Calculations on trigonal Pb2Mg4SSe5 in P3m1 with PET-OMat-S (machine-learned potential) (remark: without LO-TO splitting) yield a highest phonon wavenumber at q = 0 (without LO–TO splitting) of 294 1/cm.

With Stillinger-Weber (force field), we obtain for Cd3Hg5S4Se4 in P3m1 (remark: without LO-TO splitting) a highest phonon wavenumber at q = 0 (without LO–TO splitting) of 356 1/cm.